DFT results

Crystal  Symmetry  System  Theory  Remark  Result
amorphous indium gallium zinc oxide with an atomic ratio of In:Ga:Zn = 1:2:1  -  Ga atom (with a share of the trapped electrons; neighbours O at 1.89, 1.94, 1.95 and 2.07 Å; nearest metal In at 2.75 Å; 1.75 Å from the defect) at an O vacancy (charge 0; the missing O was bonded to 1 In and 2 Ga; nearest metals In at 1.6 Å, Ga at 1.7 Å, Ga at 2.1 Å, Ga at 3.5 Å and Ga at 3.7 Å)  LAK ΔSCF on r²SCAN geometries  not checked against measurements; a learned potential made the glass  gallium 2p core-level binding energy minus its mean value in the film without defects -0.46 eV
TaAs (tantalum monoarsenide)  I4_1md, #109  freestanding NW (wire axis ∥ [100], D = 0.8 nm), modeled as a periodic Ta5As5 cell of 10 atoms  r2SCAN meta-GGA  -  average relaxation-induced bond strain with respect to the ideal as-cut geometry 0.9 %; maximum internuclear distance across the wire 7.8 Å